First-principles data

Compound & Symmetry & System & Theory & E$_{strain}$ [meV atom⁻¹] & Mean biaxial stress (tension positive) [GPa] \\
\hline
Li2TaOsO6 & R3 & -1.2% biaxial strain in the (0001) plane & PET-OMat-S (machine-learned potential) & 2.154 & -2.554 \\
Al4SbAs3 & P-43m & +1.5% biaxial strain in the (001) plane & PBEsol & 3.298 & 1.435 \\